Simulation summary

GGA-PBEsol gives Co3NiCu4 [C2] (biaxial ε∥ = +1%, (100) plane) a lattice constant a of 4.978 Å, a lattice constant b of 9.995 Å, a lattice constant c of 4.352 Å, a density of 9.248 g/cm³, a mean distance to the nearest neighbour of 2.469 Å and a shortest distance from Ni to its first shell of neighbours of 2.460 Å.
GGA-PBEsol predicts that Hf4Al2CN [P-3m1] (biaxial ε∥ = +1.5%, (0001) plane) has a lattice constant a of 3.252 Å, a lattice constant c of 14.05 Å, a density of 10.24 g/cm³, a mean distance to the nearest neighbour of 2.418 Å, a shortest distance from Al to its first shell of neighbours of 2.942 Å and a longest distance from Al to its first shell of neighbours of 3.252 Å.
GGA-PBEsol gives Y2AgO4 [I4/mmm] (at p = 16 GPa) a lattice constant a of 3.912 Å, a lattice constant c of 10.85 Å, a density of 6.994 g/cm³, a mean distance to the nearest neighbour of 2.107 Å, a shortest distance from Y to its first shell of neighbours of 2.221 Å and a longest distance from Y to its first shell of neighbours of 2.221 Å.
PBE+U predicts that Eu6Pd6P17 [I-43m] has a lattice constant a of 10.52 Å.